- hexagonal Sc4InGa(10-11) [P-6m2]: r²SCAN γ_surf 1.44 J/m²